crystal & symmetry & functional & result \\
\hline
YAuInGa$_{4}$ & #123 & PBEsol & near-Fermi-level density of states (DOS, window half-width ≈ 0.2 eV) 0.411 states/eV per atom; G$_{VRH}$ 27.33 GPa; Hill-averaged Young's modulus 73.50 GPa; elastic stiffness constant C$_{11}$ 113.6 GPa; elastic stiffness constant C$_{12}$ 56.99 GPa; elastic stiffness constant C$_{13}$ 60.11 GPa \\
CoGaSn & #216 & rev-vdW-DF2 & near-Fermi-level density of states (DOS, window half-width ≈ 0.2 eV) 0.682 states/eV per atom; mean magnitude of the group velocity on the Fermi surface 5.968 10⁵ m/s \\